Calculated properties

1. amorphous SiO$_{2}$ surface bearing 4.1 OH groups per nm², reaction O-H* + RuO4 → O-RuO3(OH)* at a full inhibitor layer of butyl(dimethylamino)dimethylsilane (bound by SiMe2(nBu)(NMe2) + H* → SiC6H15* + C2H7N; 2.1 per nm²), less one molecule per cell,, 1.45 nm² supercell: r²SCAN+rVV10 (remark: one patch of a glass that a learned potential made; the slab has a lower form) shortest of the 4 reacting H–O distances at the transition state 1.08 Å, longest of 4 reacting H–O distances in the TS geometry 1.35 Å, reacting Ru···O separation at the transition state 2.24 Å